{"formula": "tetragonal TlSe", "sg": "I4/mcm, No. 140", "experiment": "formation enthalpy -61.3 kJ/mol, or -0.318 eV/atom (298 K)", "xc": "LDA", "formation energy per atom [eV atom⁻¹]": -0.23}
{"formula": "TaMoS2Se2", "sg": "P3m1, No. 156", "xc": "r2SCAN+rVV10", "remark": "doubtful: it includes the strain energy of another functional's geometry", "formation energy per atom [eV atom⁻¹]": -0.97}